Computed values

With r2SCAN, we obtain for Eu5(BO3)3Cl in C2221 an energy separation to the next valence band of the same spin of 0.00 eV.